A Zn(Ga) center (site 4 of 7) in AlGa7P2As6 (space group R3m, no. 160) (1 in 21) was studied in DFT-r2SCAN (remark: doubtful), where its energy of substitution equals 0.81 eV. NbRh (space group P21/m) was studied in optPBE-vdW, where its density of electronic states g(E) within roughly 0.2 eV on either side of the Fermi level equals 0.765 states/eV per atom and its Fermi-surface average of v_F equals 4.515 10⁵ m/s. The (110) surface of Zr3CAs (space group Cmcm) (10.0 Å film) was studied in DFT-HSE06, where its vacuum work function equals 3.39 eV. Within SevenNet-0 (machine-learned potential), an In(Y) center in BiY3O6 (space group R-3, no. 148) (1 in 12) is found to have an energy of substitution of 5.14 eV.